* amorphous InGaZnO4 (cooled at 270 K/ps), In atom (bonded to 6 O; 3.39 Å from the defect) at interstitial H (charge -1; as a hydroxyl; nearest metals Zn at 2.6 Å, In at 2.6 Å, In at 2.7 Å, Ga at 3.0 Å and In at 3.4 Å): LAK on r2SCAN geometries (remark: such values missed their lab check, which had only other elements; a learned potential made the glass; metals trap two of the electrons, and in HSE06 such forms are almost never as stable as charge +1) quadrupole coupling constant C_Q of ¹¹⁵In -91 MHz